DFT results

KAgInCl6 (C2) | PBEsol | elastic Debye temperature 153.7 K
intermetallic RbMgBi (P4/nmm) | PBEsol (remark: without LO-TO splitting) | top optical phonon 241 cm⁻¹
intermetallic VPt8, (110) film, approximately 12 Å thick, with Pd on the outermost Pt sites | r2SCAN | computed band gap 0.00 eV
Sc3Te2S2 (C2/m) | PBEsol | lowest optical phonon at the zone centre (negative if imaginary) 71.96 cm⁻¹
Y6Ga2SeS11 (Cm) | HSE06 | density 3.981 g/cm³ | mean distance to the nearest neighbour 2.487 Å | lattice constant a 13.31 Å | lattice constant b 10.69 Å | lattice constant c 6.477 Å | β of the conventional cell 90.17 °
Ti5V7 (P-3m1), (10-10) surface, 8.6 Å film | r2SCAN | work function 4.07 eV
intermetallic Ag3Cu2 (P4mm) | r2SCAN | density of states within about 0.2 eV of the Fermi level 0.288 states/eV per atom
La2Ru5Si4 (Fmmm), neutral H interstitial, 33-atom cell, from the pure elements | HSE06 (remark: doubtful: it includes the strain energy of another functional's geometry) | defect formation energy -0.59 eV